## KYCu2O4 (P4/mmm)
r2SCAN results
rms displacement at 298 K (K, c): 0.093 Å
rms displacement at 298 K (K, perpendicular to c): 0.110 Å
rms displacement at 298 K (Y, c): 0.081 Å
rms displacement at 298 K (Y, perpendicular to c): 0.064 Å
rms displacement at 298 K (Cu, c): 0.088 Å
rms displacement at 298 K (Cu, perpendicular to c): 0.060 Å

## Y2O2(SeO4) (I41/acd)
r2SCAN results
rms displacement at 298 K (Y, c): 0.067 Å
rms displacement at 298 K (Y, perpendicular to c): 0.066 Å
rms displacement at 298 K (Se, c): 0.055 Å
rms displacement at 298 K (Se, perpendicular to c): 0.073 Å
rms displacement at 298 K (O, c): 0.083 Å
rms displacement at 298 K (O, perpendicular to c): 0.088 Å

## triclinic SrCuS2O8 (P-1)
r2SCAN results
rms displacement at 298 K (Sr, a): 0.100 Å
rms displacement at 298 K (Sr, b): 0.111 Å
rms displacement at 298 K (Sr, c): 0.127 Å
rms displacement at 298 K (Cu, a): 0.082 Å
rms displacement at 298 K (Cu, b): 0.094 Å
rms displacement at 298 K (Cu, c): 0.096 Å

## MnGa2S4 (C2/c)
r2SCAN results
rms displacement at 298 K (Mn, a): 0.127 Å
rms displacement at 298 K (Mn, b): 0.118 Å
rms displacement at 298 K (Mn, c): 0.114 Å
rms displacement at 298 K (Ga, a): 0.101 Å
rms displacement at 298 K (Ga, b): 0.094 Å
rms displacement at 298 K (Ga, c): 0.092 Å

## monoclinic BaCl2·2H2O (P2_1/c)
r2SCAN results
rms displacement at 298 K (H, a): 0.211 Å
rms displacement at 298 K (H, b): 0.191 Å
rms displacement at 298 K (H, c): 0.212 Å
rms displacement at 298 K (Cl, a): 0.151 Å
rms displacement at 298 K (Cl, b): 0.141 Å
rms displacement at 298 K (Cl, c): 0.144 Å

## rhombohedral HgNa4P2 (R-3m)
r²SCAN+rVV10 results
rms displacement at 298 K (Na, c): 0.174 Å
rms displacement at 298 K (Na, perpendicular to c): 0.143 Å
rms displacement at 298 K (Hg, c): 0.109 Å
rms displacement at 298 K (Hg, perpendicular to c): 0.143 Å
rms displacement at 298 K (P, c): 0.111 Å
rms displacement at 298 K (P, perpendicular to c): 0.126 Å

## monoclinic MoV2F8 (C2/m)
r²SCAN+U results
rms displacement at 298 K (F, a): 0.115 Å
rms displacement at 298 K (F, b): 0.112 Å
rms displacement at 298 K (F, c): 0.114 Å

## La2Zn2SbAsO2 (P4mm)
r2SCAN results
rms displacement at 298 K (La, c): 0.093 Å
rms displacement at 298 K (La, perpendicular to c): 0.078 Å
rms displacement at 298 K (Zn, c): 0.122 Å
rms displacement at 298 K (Zn, perpendicular to c): 0.111 Å
rms displacement at 298 K (Sb, c): 0.092 Å
rms displacement at 298 K (Sb, perpendicular to c): 0.103 Å

## calcium ferrite-type CaAl2O4
r2SCAN results
rms displacement at 298 K (O, a): 0.061 Å
rms displacement at 298 K (O, b): 0.059 Å
rms displacement at 298 K (O, c): 0.061 Å

## Zr2NiAs2 (P63/mmc)
r2SCAN results
rms displacement at 298 K (Zr, c): 0.071 Å
rms displacement at 298 K (Zr, perpendicular to c): 0.079 Å
rms displacement at 298 K (Ni, c): 0.125 Å
rms displacement at 298 K (Ni, perpendicular to c): 0.066 Å
rms displacement at 298 K (As, c): 0.078 Å
rms displacement at 298 K (As, perpendicular to c): 0.065 Å

## orthorhombic Be2RbPH2 (Cmcm)
r2SCAN results
rms displacement at 298 K (Rb, a): 0.152 Å
rms displacement at 298 K (Rb, b): 0.139 Å
rms displacement at 298 K (Rb, c): 0.148 Å
rms displacement at 298 K (Be, a): 0.117 Å
rms displacement at 298 K (Be, b): 0.135 Å
rms displacement at 298 K (Be, c): 0.099 Å

## hexagonal GaInZn2O5 (P6_3/mmc)
r2SCAN results
rms displacement at 298 K (O, c): 0.078 Å
rms displacement at 298 K (O, perpendicular to c): 0.078 Å